First-principles data

SrCoZnP [P4/nmm] by r2SCAN+rVV10 -> absorption cross section per unit volume of a small sphere in water from 400 to 700 nm 26 μm²/μm³, absorption cross section per unit volume of a small sphere in water from 700 to 1350 nm 6.1 μm²/μm³
ScTe2 [C2/m, no. 12] by r2SCAN+rVV10 -> absorption cross section per unit volume of a small sphere in water from 400 to 700 nm 8.7 μm²/μm³, absorption cross section per unit volume of a small sphere in water from 700 to 1350 nm 2.4 μm²/μm³
V2WRu [P4/mmm, no. 123] by r²SCAN -> absorption cross section per unit volume of a small sphere in water from 400 to 700 nm 8.6 μm²/μm³, absorption cross section per unit volume of a small sphere in water from 700 to 1350 nm 3.6 μm²/μm³
Y4Pt3Zn [Pmm2, no. 25] by r²SCAN -> absorption cross section per unit volume of a small sphere in water from 400 to 700 nm 22 μm²/μm³, absorption cross section per unit volume of a small sphere in water from 700 to 1350 nm 5.7 μm²/μm³
LiRh4In3 [I4/mmm, no. 139] by r²SCAN -> absorption cross section per unit volume of a small sphere in water from 400 to 700 nm 19 μm²/μm³, absorption cross section per unit volume of a small sphere in water from 700 to 1350 nm 6.7 μm²/μm³
NbPdCu [P-6m2, no. 187] by r²SCAN -> absorption cross section per unit volume of a small sphere in water from 400 to 700 nm 11 μm²/μm³, absorption cross section per unit volume of a small sphere in water from 700 to 1350 nm 4.8 μm²/μm³
C14 Laves phase ErTc2 by r²SCAN -> absorption cross section per unit volume of a small sphere in water from 400 to 700 nm 12 μm²/μm³, absorption cross section per unit volume of a small sphere in water from 700 to 1350 nm 3.0 μm²/μm³
ZrRhCu4 [F-43m, no. 216] by r²SCAN -> absorption cross section per unit volume of a small sphere in water from 400 to 700 nm 12 μm²/μm³, absorption cross section per unit volume of a small sphere in water from 700 to 1350 nm 5.3 μm²/μm³
La2Rh3PdSn2 [P3m1, no. 156] by r²SCAN -> absorption cross section per unit volume of a small sphere in water from 400 to 700 nm 20 μm²/μm³, absorption cross section per unit volume of a small sphere in water from 700 to 1350 nm 7.0 μm²/μm³
MgRh3Zn2 [P4/mmm] by r²SCAN -> absorption cross section per unit volume of a small sphere in water from 400 to 700 nm 22 μm²/μm³, absorption cross section per unit volume of a small sphere in water from 700 to 1350 nm 6.3 μm²/μm³
ScPd2Cu [Fm-3m, no. 225] by r²SCAN -> absorption cross section per unit volume of a small sphere in water from 400 to 700 nm 17 μm²/μm³, absorption cross section per unit volume of a small sphere in water from 700 to 1350 nm 9.2 μm²/μm³
Sc3NiRu2Ga3 [P-62m, no. 189] by r²SCAN -> absorption cross section per unit volume of a small sphere in water from 400 to 700 nm 14 μm²/μm³, absorption cross section per unit volume of a small sphere in water from 700 to 1350 nm 5.6 μm²/μm³
LaIr2Al9 [I41/amd] by r²SCAN -> absorption cross section per unit volume of a small sphere in water from 400 to 700 nm 12 μm²/μm³, absorption cross section per unit volume of a small sphere in water from 700 to 1350 nm 4.3 μm²/μm³
Sr2Pt4Si3Sb [P-4m2, no. 115] by r²SCAN -> absorption cross section per unit volume of a small sphere in water from 400 to 700 nm 28 μm²/μm³, absorption cross section per unit volume of a small sphere in water from 700 to 1350 nm 5.0 μm²/μm³
ScMgHfFe [P4mm, no. 99] by r²SCAN -> absorption cross section per unit volume of a small sphere in water from 400 to 700 nm 16 μm²/μm³, absorption cross section per unit volume of a small sphere in water from 700 to 1350 nm 5.6 μm²/μm³
Ir2InAl [P4/mmm, no. 123] by r²SCAN -> absorption cross section per unit volume of a small sphere in water from 400 to 700 nm 17 μm²/μm³, absorption cross section per unit volume of a small sphere in water from 700 to 1350 nm 8.1 μm²/μm³
CaAg2Ge [Cmc2_1, no. 36] by r²SCAN -> absorption cross section per unit volume of a small sphere in water from 400 to 700 nm 15 μm²/μm³, absorption cross section per unit volume of a small sphere in water from 700 to 1350 nm 3.9 μm²/μm³
Rh2FeAl [P4/mmm, no. 123] by r²SCAN -> absorption cross section per unit volume of a small sphere in water from 400 to 700 nm 10 μm²/μm³, absorption cross section per unit volume of a small sphere in water from 700 to 1350 nm 3.4 μm²/μm³
Mg2AgIn [I4/mmm] by r²SCAN -> absorption cross section per unit volume of a small sphere in water from 400 to 700 nm 8.7 μm²/μm³, absorption cross section per unit volume of a small sphere in water from 700 to 1350 nm 2.4 μm²/μm³
HfTa2Si2 [P4/mbm, no. 127] by r²SCAN -> absorption cross section per unit volume of a small sphere in water from 400 to 700 nm 13 μm²/μm³, absorption cross section per unit volume of a small sphere in water from 700 to 1350 nm 4.2 μm²/μm³
LaScCu2 [R-3m, no. 166] by r²SCAN -> absorption cross section per unit volume of a small sphere in water from 400 to 700 nm 22 μm²/μm³, absorption cross section per unit volume of a small sphere in water from 700 to 1350 nm 5.7 μm²/μm³
Mg2Pt9In [P4/mmm, no. 123] by r²SCAN -> absorption cross section per unit volume of a small sphere in water from 400 to 700 nm 13 μm²/μm³, absorption cross section per unit volume of a small sphere in water from 700 to 1350 nm 4.5 μm²/μm³
Ca7Ni4Sn13 [P4/m, no. 83] by r²SCAN -> absorption cross section per unit volume of a small sphere in water from 400 to 700 nm 14 μm²/μm³, absorption cross section per unit volume of a small sphere in water from 700 to 1350 nm 5.7 μm²/μm³
YRu2P2 [I4/mmm, no. 139] by r²SCAN -> absorption cross section per unit volume of a small sphere in water from 400 to 700 nm 16 μm²/μm³, absorption cross section per unit volume of a small sphere in water from 700 to 1350 nm 5.9 μm²/μm³
SrCaSnN [Cmcm, no. 63] by r²SCAN -> absorption cross section per unit volume of a small sphere in water from 400 to 700 nm 22 μm²/μm³, absorption cross section per unit volume of a small sphere in water from 700 to 1350 nm 4.9 μm²/μm³
Ba2Pt6SiAs [R-3m, no. 166] by r²SCAN -> absorption cross section per unit volume of a small sphere in water from 400 to 700 nm 16 μm²/μm³, absorption cross section per unit volume of a small sphere in water from 700 to 1350 nm 6.6 μm²/μm³
La4Pd2Sn5 [C2/m, no. 12] by r²SCAN -> absorption cross section per unit volume of a small sphere in water from 400 to 700 nm 17 μm²/μm³, absorption cross section per unit volume of a small sphere in water from 700 to 1350 nm 5.3 μm²/μm³
FeAgZn2 [R-3m, no. 166] by r²SCAN -> absorption cross section per unit volume of a small sphere in water from 400 to 700 nm 17 μm²/μm³, absorption cross section per unit volume of a small sphere in water from 700 to 1350 nm 3.2 μm²/μm³
ZrCo2Ga3 [P6/mmm, no. 191] by r²SCAN -> absorption cross section per unit volume of a small sphere in water from 400 to 700 nm 14 μm²/μm³, absorption cross section per unit volume of a small sphere in water from 700 to 1350 nm 4.9 μm²/μm³
Nb2PdS5 [C2/m, no. 12] by r²SCAN -> absorption cross section per unit volume of a small sphere in water from 400 to 700 nm 8.4 μm²/μm³, absorption cross section per unit volume of a small sphere in water from 700 to 1350 nm 5.8 μm²/μm³
Cu2SeS [P-4m2] by r²SCAN -> absorption cross section per unit volume of a small sphere in water from 400 to 700 nm 61 μm²/μm³, absorption cross section per unit volume of a small sphere in water from 700 to 1350 nm 3.2 μm²/μm³
Ti2Ir3Al [Cmmm, no. 65] by r²SCAN -> absorption cross section per unit volume of a small sphere in water from 400 to 700 nm 8.6 μm²/μm³, absorption cross section per unit volume of a small sphere in water from 700 to 1350 nm 6.3 μm²/μm³